An O atom (bonded to 1 In and 2 Ga; 3.45 Å from the defect) at interstitial H (charge +1; as a hydroxyl; nearest metals Ga at 2.4 Å, Ga at 2.4 Å, Ga at 2.7 Å, In at 3.1 Å and Ga at 3.1 Å) in amorphous indium gallium zinc oxide with an atomic ratio of In:Ga:Zn = 1:4:1 was studied in DFT-r2SCAN (remark: such values missed their lab check; a learned potential made the glass), where its ¹⁷O NMR quadrupolar coupling parameter C_Q equals 5.47 MHz and its EFG tensor asymmetry equals 0.31. An O atom (bonded to 1 In and 2 Ga; 3.01 Å from the defect) at an O vacancy holding one H (charge -1; as H on metal; the missing O was bonded to 3 In and 1 Ga; nearest metals In at 1.9 Å, Ga at 2.1 Å, In at 2.1 Å, In at 2.6 Å and In at 3.3 Å) in amorphous In-Ga oxide (In:Ga = 2:1) was studied in LAK on r2SCAN geometries (remark: such values missed their lab check; a learned potential made the glass; the structure isn't a minimum in HSE06; it may ionize in a larger cell; metals trap two of the electrons, and in HSE06 such forms are almost never as stable as charge +1), where its ¹⁷O NMR quadrupolar coupling parameter C_Q equals 5.93 MHz. An O atom (bonded to 2 In and 2 Zn at 1.94 to 2.40 Å) in amorphous indium gallium zinc oxide with an atomic ratio of In:Ga:Zn = 3:1:1 (quenched, defect-free, sample ID 8) was studied in HSE06 on r2SCAN geometries (remark: such values missed their lab check; a learned potential made the glass), where its ¹⁷O NMR quadrupolar coupling parameter C_Q equals 3.15 MHz. Within LAK on r2SCAN geometries, an O atom (bonded to 3 Ga; 2.78 Å from the defect) at an O vacancy holding one H (charge +1; as H on metal; the missing O was bonded to 3 Ga; nearest metals Ga at 1.5 Å, Ga at 1.9 Å, Ga at 3.4 Å, Ga at 3.6 Å and Ga at 3.6 Å) in amorphous oxide of In and Ga in the atomic ratio 1:5 (remark: such values missed their lab check; a learned potential made the glass; includes a lasting rearrangement of the glass) is found to have a ¹⁷O NMR quadrupolar coupling parameter C_Q of 4.98 MHz. Within LAK on r2SCAN geometries, an O atom (bonded to 1 In and 3 Zn; 3.04 Å from the defect) at interstitial H (charge -1; as H on metal; nearest metals Zn at 1.6 Å, Zn at 1.7 Å, Zn at 2.7 Å, In at 2.9 Å and Zn at 3.2 Å) in amorphous oxide of In and Zn in the atomic ratio 1:3 (remark: such values missed their lab check; a learned potential made the glass; usually not the lowest form at this charge; includes a lasting rearrangement of the glass) is found to have a ¹⁷O NMR quadrupolar coupling parameter C_Q of -2.60 MHz. An O atom (bonded to 2 In and 1 Ga; to 1 In and 2 Ga without the defect; 2.79 Å from the defect) at interstitial H (charge +1; as a hydroxyl; nearest metals In at 2.6 Å, In at 2.7 Å, In at 2.7 Å, Ga at 2.8 Å and In at 3.0 Å) in amorphous indium gallium zinc oxide with an atomic ratio of In:Ga:Zn = 3:2:1 was studied in DFT-r2SCAN (remark: such values missed their lab check; a learned potential made the glass), where its ¹⁷O NMR quadrupolar coupling parameter C_Q equals 4.86 MHz and its EFG tensor asymmetry equals 0.14. Within HSE06 on r2SCAN geometries, an O atom (bonded to 1 In and 3 Zn; 3.43 Å from the defect) at an O vacancy (charge +2; the missing O was bonded to 4 Zn; nearest metals Zn at 2.0 Å, Zn at 2.1 Å, Zn at 2.1 Å, Zn at 2.3 Å and Ga at 3.3 Å) in amorphous indium gallium zinc oxide with an atomic ratio of In:Ga:Zn = 5:1:6 (remark: such values missed their lab check; a learned potential made the glass; the sign means little, as η is near 1) is found to have a ¹⁷O NMR quadrupolar coupling parameter C_Q of 1.56 MHz. An O atom (bonded to 2 In and 1 Zn; 2.45 Å from the defect) at an O vacancy with one H 2.2 Å away (charge -1; as H on metal; the missing O was bonded to 3 In and 1 Ga; the metals nearest to the vacant site are Ga at 1.6 Å, In at 2.2 Å, In at 2.5 Å, In at 2.5 Å and Ga at 3.4 Å) in amorphous In-Ga-Zn oxide (In:Ga:Zn = 2:1:2) was studied in HSE06 on r2SCAN geometries (remark: such values missed their lab check; a learned potential made the glass; it may ionize in a larger cell; metals trap two of the electrons, and in HSE06 such forms are almost never as stable as charge +1), where its ¹⁷O NMR quadrupolar coupling parameter C_Q equals 4.89 MHz. An O atom (bonded to 1 In, 1 Ga and 1 Zn; to 2 In, 1 Ga and 1 Zn without the defect; 2.95 Å from the defect) at an O vacancy (charge +2; the missing O was bonded to 1 In, 1 Ga and 2 Zn; nearest metals Zn at 1.9 Å, Ga at 2.2 Å, In at 2.6 Å, Zn at 2.7 Å and Zn at 3.0 Å) in low-density amorphous InGaZnO₄ (4.75 g/cm³) was studied in LAK on r2SCAN geometries (remark: such values missed their lab check; a learned potential made the glass; includes a lasting rearrangement of the glass), where its ¹⁷O NMR quadrupolar coupling parameter C_Q equals 3.84 MHz. Within LAK on r2SCAN geometries, an O atom (bonded to 4 In; 2.74 Å from the defect) at an O vacancy with one H 3.8 Å away (charge -1; as H on metal; the missing O was bonded to 3 In; the metals nearest to the vacant site are In at 1.8 Å, In at 1.9 Å, In at 2.2 Å, In at 3.5 Å and In at 3.5 Å) in amorphous-phase In₂O₃ (remark: such values missed their lab check; a learned potential made the glass; it may ionize in a larger cell; metals trap two of the electrons, and in HSE06 such forms are almost never as stable as charge +1) is found to have a ¹⁷O NMR quadrupolar coupling parameter C_Q of -2.50 MHz. Within LAK on r2SCAN geometries, an O atom (bonded to 2 Ga and 1 Zn; 3.79 Å from the defect) at interstitial H (charge +1; as a hydroxyl; nearest metals Zn at 2.3 Å, Zn at 2.4 Å, Ga at 2.6 Å, Zn at 2.7 Å and Zn at 3.1 Å) in amorphous Ga-Zn oxide (Ga:Zn = 1:2) (remark: such values missed their lab check; a learned potential made the glass; includes a lasting rearrangement of the glass) is found to have a ¹⁷O NMR quadrupolar coupling parameter C_Q of 3.54 MHz. Within HSE06 on r2SCAN geometries, an O atom (bonded to 1 In and 2 Ga; 2.88 Å from the defect) at an O vacancy holding two H (charge 0; as two H on metals; the missing O was bonded to 1 In and 2 Ga; nearest metals Ga at 2.0 Å, In at 2.1 Å, Ga at 2.5 Å, In at 3.0 Å and Ga at 3.4 Å) in amorphous indium gallium zinc oxide with an atomic ratio of In:Ga:Zn = 2:3:1 (remark: such values missed their lab check; a learned potential made the glass) is found to have a ¹⁷O NMR quadrupolar coupling parameter C_Q of 4.75 MHz. An O atom (bonded to 2 In and 2 Zn; 2.75 Å from the defect) at an O vacancy holding two H (charge +2; as one H on metal and a hydroxyl; the missing O was bonded to 3 In and 1 Zn; nearest metals In at 2.1 Å, In at 2.1 Å, In at 2.6 Å, Zn at 2.9 Å and In at 3.2 Å) in amorphous oxide of In and Zn in the atomic ratio 2:1 was studied in LAK on r2SCAN geometries (remark: such values missed their lab check; a learned potential made the glass), where its ¹⁷O NMR quadrupolar coupling parameter C_Q equals -1.97 MHz. An O atom (bonded to 1 In, 2 Ga and 1 Zn at 1.82 to 2.16 Å) in amorphous In-Ga-Zn oxide (In:Ga:Zn = 1:2:1) (defect-free, quenched sample 5) was studied in HSE06 on r2SCAN geometries (remark: such values missed their lab check; a learned potential made the glass), where its ¹⁷O NMR quadrupolar coupling parameter C_Q equals -2.50 MHz. An O atom (bonded to 3 Ga and 1 Zn at 1.88 to 2.39 Å) in amorphous oxide of Ga and Zn in the atomic ratio 5:1 (quenched, defect-free, sample ID 5) was studied in HSE06 on r2SCAN geometries (remark: such values missed their lab check; a learned potential made the glass), where its ¹⁷O NMR quadrupolar coupling parameter C_Q equals 3.16 MHz. Within HSE06 on r2SCAN geometries, an O atom (bonded to 1 In and 2 Ga; 2.63 Å from the defect) at an O vacancy holding one H (charge +1; as H on metal; the missing O was bonded to 3 Ga; nearest metals Ga at 1.7 Å, Ga at 1.9 Å, Ga at 2.2 Å, In at 3.2 Å and Ga at 3.7 Å) in amorphous oxide of In and Ga in the atomic ratio 1:2 (remark: such values missed their lab check; a learned potential made the glass; includes a lasting rearrangement of the glass) is found to have a ¹⁷O NMR quadrupolar coupling parameter C_Q of 5.63 MHz. An O atom (bonded to 4 In at 2.12 to 2.63 Å) in amorphous oxide of In and Zn in the atomic ratio 5:1 (quenched, defect-free, sample ID 4) was studied in HSE06 on r2SCAN geometries (remark: such values missed their lab check; a learned potential made the glass), where its ¹⁷O NMR quadrupolar coupling parameter C_Q equals 3.38 MHz. An O atom (bonded to 2 In and 2 Ga at 1.85 to 2.39 Å) in amorphous In-Ga-Zn oxide (In:Ga:Zn = 2:1:1) (defect-free, quenched sample 8) was studied in DFT-r2SCAN (remark: such values missed their lab check; a learned potential made the glass), where its ¹⁷O NMR quadrupolar coupling parameter C_Q equals -3.05 MHz and its EFG tensor asymmetry equals 0.55. An O atom (bonded to 3 In and 1 Ga; 3.42 Å from the defect) at an O vacancy (charge +2; the missing O was bonded to 2 In and 1 Zn; nearest metals Zn at 2.4 Å, Zn at 2.6 Å, In at 2.7 Å, In at 3.0 Å and In at 3.1 Å) in amorphous In-Ga-Zn oxide (In:Ga:Zn = 2:1:3) was studied in HSE06 on r2SCAN geometries (remark: such values missed their lab check; a learned potential made the glass), where its ¹⁷O NMR quadrupolar coupling parameter C_Q equals -3.79 MHz. Within DFT-r2SCAN, an O atom (neighbours Ga at 1.78 Å (which has 4 O), Ga at 1.81 Å (4 O); 3.04 Å from the defect) at an O vacancy with one H 2.5 Å away (charge -1; as H on metal; the missing O was bonded to 3 Ga; the metals nearest to the vacant site are Ga at 1.1 Å, Ga at 1.6 Å, Ga at 2.5 Å, Ga at 3.1 Å and Ga at 3.4 Å) in amorphous Ga2O3 (remark: such values missed their lab check; a learned potential made the glass; metals trap two of the electrons; the sign means little, as η is near 1) is found to have a ¹⁷O NMR quadrupolar coupling parameter C_Q of 5.29 MHz and an EFG tensor asymmetry of 0.94. An O atom (bonded to 2 In and 2 Zn; 3.68 Å from the defect) at interstitial H (charge +1; as a hydroxyl; nearest metals Zn at 2.3 Å, In at 2.5 Å, In at 2.6 Å, In at 2.8 Å and In at 2.9 Å) in amorphous In-Zn oxide (In:Zn = 1:2) was studied in DFT-r2SCAN (remark: such values missed their lab check; a learned potential made the glass), where its ¹⁷O NMR quadrupolar coupling parameter C_Q equals 2.96 MHz and its EFG tensor asymmetry equals 0.19. An O atom (bonded to 1 In, 1 Ga and 1 Zn; 3.52 Å from the defect) at interstitial H (charge -1; as H on metal; nearest metals Zn at 1.7 Å, Ga at 1.9 Å, Ga at 2.8 Å, In at 2.8 Å and Zn at 2.9 Å) in amorphous In-Ga-Zn oxide (In:Ga:Zn = 1:3:6) was studied in LAK on r2SCAN geometries (remark: such values missed their lab check; a learned potential made the glass; usually not the lowest form at this charge), where its ¹⁷O NMR quadrupolar coupling parameter C_Q equals 4.26 MHz. Within DFT-r2SCAN, an O atom (bonded to 1 Ga and 3 Zn at 1.84 to 2.11 Å) (the lower in coupling of 2 such) in amorphous oxide of Ga and Zn in the atomic ratio 1:1 (quenched, defect-free, sample ID 7) (remark: such values missed their lab check; a learned potential made the glass) is found to have a ¹⁷O NMR quadrupolar coupling parameter C_Q of -2.65 MHz and an EFG tensor asymmetry of 0.82. Within DFT-r2SCAN, an O atom (bonded to 3 In and 2 Zn; 3.95 Å from the defect) at interstitial H (charge +1; as a hydroxyl; nearest metals In at 2.6 Å, Zn at 2.6 Å, In at 2.6 Å, In at 2.7 Å and In at 3.2 Å) in amorphous oxide of In and Zn in the atomic ratio 1:1 (remark: such values missed their lab check; a learned potential made the glass) is found to have a ¹⁷O NMR quadrupolar coupling parameter C_Q of 1.19 MHz and an EFG tensor asymmetry of 0.22. Within LAK on r2SCAN geometries, an O atom (bonded to 3 Ga; 3.81 Å from the defect) at an O vacancy (charge +2; the missing O was bonded to 2 Ga and 1 Zn; nearest metals Zn at 2.6 Å, Zn at 3.0 Å, Ga at 3.1 Å, Ga at 3.2 Å and Ga at 3.6 Å) in amorphous Ga-Zn oxide (Ga:Zn = 2:1) (remark: such values missed their lab check; a learned potential made the glass) is found to have a ¹⁷O NMR quadrupolar coupling parameter C_Q of 4.83 MHz. An O atom (neighbours In at 2.14 Å (which has 5 O), In at 2.16 Å (5 O), In at 2.21 Å (5 O), In at 2.23 Å (6 O); 2.68 Å from the defect) at an O vacancy holding one H (charge +1; as H on metal; the missing O was bonded to 4 In; nearest metals In at 2.1 Å, In at 2.2 Å, In at 2.3 Å, In at 2.8 Å and In at 3.8 Å) in amorphous indium gallium zinc oxide with an atomic ratio of In:Ga:Zn = 4:1:1 was studied in LAK on r2SCAN geometries (remark: such values missed their lab check; a learned potential made the glass), where its ¹⁷O NMR quadrupolar coupling parameter C_Q equals -2.52 MHz and its EFG tensor asymmetry equals 0.48.